Calculated properties

formula; symmetry; method; result
Ni2Ir2Cu; P-1, No. 2; r2SCAN; "average partial charge on nickel by Bader partitioning 0.19 e; average partial charge on iridium by Bader partitioning -0.28 e; average partial charge on copper by Bader partitioning 0.18 e"
Ti5MnRu4; P4/mmm, No. 123; r2SCAN; "average partial charge on titanium by Bader partitioning 1.38 e; average partial charge on manganese by Bader partitioning -1.03 e; average partial charge on ruthenium by Bader partitioning -1.47 e"
ScRu3Ga2; Cmmm, No. 65; r2SCAN; "average partial charge on scandium by Bader partitioning 1.52 e; average partial charge on ruthenium by Bader partitioning -0.73 e; average partial charge on gallium by Bader partitioning 0.33 e"
Nb6CoRu; Pm-3; r2SCAN; "average partial charge on niobium by Bader partitioning 0.49 e; average partial charge on cobalt by Bader partitioning -1.16 e; average partial charge on ruthenium by Bader partitioning -1.78 e"
ordered MoAs0.5P1.5; Cm, No. 8; r2SCAN; "average partial charge on molybdenum by Bader partitioning 0.86 e; average partial charge on arsenic by Bader partitioning -0.23 e; average partial charge on phosphorus by Bader partitioning -0.50 e"
NbRhGa; P-62m, No. 189; r2SCAN; "average partial charge on niobium by Bader partitioning 1.10 e; average partial charge on rhodium by Bader partitioning -1.06 e; average partial charge on gallium by Bader partitioning -0.04 e"
C10H22O4SeSn2; P-1, No. 2; r²SCAN+rVV10; "average partial charge on tin by Bader partitioning 1.84 e; average partial charge on hydrogen by Bader partitioning 0.04 e; average partial charge on carbon by Bader partitioning 0.04 e; average partial charge on oxygen by Bader partitioning -1.29 e; average partial charge on selenium by Bader partitioning 0.23 e"
FeAm4OS6; P63mc; r2SCAN; "average partial charge on iron by Bader partitioning 1.17 e; average partial charge on americium by Bader partitioning 1.77 e; average partial charge on oxygen by Bader partitioning -1.30 e; average partial charge on sulfur by Bader partitioning -1.16 e"
Sr2AgGa3Ge4; P-4m2, No. 115; r2SCAN; "average partial charge on strontium by Bader partitioning 1.42 e; average partial charge on silver by Bader partitioning -0.35 e; average partial charge on gallium by Bader partitioning 0.02 e; average partial charge on germanium by Bader partitioning -0.63 e"
YVSe4; P-1, No. 2; r²SCAN+rVV10; "average partial charge on yttrium by Bader partitioning 1.94 e; average partial charge on vanadium by Bader partitioning 1.42 e; average partial charge on selenium by Bader partitioning -0.84 e"
Li2Sc2IrPdSn2; P-4m2, No. 115; r2SCAN; "average partial charge on lithium by Bader partitioning 0.84 e; average partial charge on scandium by Bader partitioning 1.52 e; average partial charge on iridium by Bader partitioning -2.17 e; average partial charge on palladium by Bader partitioning -1.57 e; average partial charge on tin by Bader partitioning -0.49 e"
LaCoZn2; R3m, No. 160; r2SCAN; "average partial charge on lanthanum by Bader partitioning 1.32 e; average partial charge on cobalt by Bader partitioning -0.56 e; average partial charge on zinc by Bader partitioning -0.38 e"
Sr8Ag2Si; Cm; r2SCAN; "average partial charge on strontium by Bader partitioning 0.95 e; average partial charge on silver by Bader partitioning -2.47 e; average partial charge on silicon by Bader partitioning -2.67 e"
Y2NiTiO6; R3, No. 146; r²SCAN+U; "average partial charge on yttrium by Bader partitioning 2.24 e; average partial charge on nickel by Bader partitioning 1.33 e; average partial charge on titanium by Bader partitioning 2.35 e; average partial charge on oxygen by Bader partitioning -1.36 e"
LaSc3Pt2; Pmc2_1, No. 26; r2SCAN; "average partial charge on lanthanum by Bader partitioning 1.21 e; average partial charge on scandium by Bader partitioning 1.47 e; average partial charge on platinum by Bader partitioning -2.82 e"
YTa2Ru2; I4/mmm; r2SCAN; "average partial charge on yttrium by Bader partitioning 1.73 e; average partial charge on tantalum by Bader partitioning 0.91 e; average partial charge on ruthenium by Bader partitioning -1.77 e"
LaRuRhSi2; I-4m2, No. 119; r2SCAN; "average partial charge on lanthanum by Bader partitioning 1.59 e; average partial charge on ruthenium by Bader partitioning -0.95 e; average partial charge on rhodium by Bader partitioning -1.05 e; average partial charge on silicon by Bader partitioning 0.20 e"
Cu2HgIn2S5; Cm, No. 8; r2SCAN; "average partial charge on copper by Bader partitioning 0.54 e; average partial charge on mercury by Bader partitioning 0.55 e; average partial charge on indium by Bader partitioning 1.30 e; average partial charge on sulfur by Bader partitioning -0.85 e"
CaAuZn4; Cmcm, No. 63; r2SCAN; "average partial charge on calcium by Bader partitioning 1.39 e; average partial charge on gold by Bader partitioning -1.11 e; average partial charge on zinc by Bader partitioning -0.07 e"
Mg2In3Bi; P-1, No. 2; r2SCAN; "average partial charge on magnesium by Bader partitioning 1.46 e; average partial charge on indium by Bader partitioning -0.36 e; average partial charge on bismuth by Bader partitioning -1.85 e"
RuPt; P4/nmm, No. 129; r2SCAN; "average partial charge on ruthenium by Bader partitioning 0.22 e; average partial charge on platinum by Bader partitioning -0.22 e"
Ti4FeRu3; Pmmm, No. 47; r2SCAN; "average partial charge on titanium by Bader partitioning 1.40 e; average partial charge on iron by Bader partitioning -1.06 e; average partial charge on ruthenium by Bader partitioning -1.52 e"
PtRhSe4; C2/m, No. 12; r²SCAN+rVV10; "average partial charge on platinum by Bader partitioning 0.14 e; average partial charge on rhodium by Bader partitioning 0.31 e; average partial charge on selenium by Bader partitioning -0.11 e"
Mn6AlSi; P4/mmm, No. 123; r2SCAN; "average partial charge on manganese by Bader partitioning -0.03 e; average partial charge on aluminum by Bader partitioning 0.86 e; average partial charge on silicon by Bader partitioning -0.69 e"